First-principles data

Task: estimate the DD-RSH-CAM result for the Ta_i defect in ordered AlSb0.75As0.25 (P-43m) (alloy with ordered site occupancies) (remark: a lower state may be missing; this method missed its lab check).
Answer: highest stable defect charge state 2 e and lowest stable defect charge state 0.00 e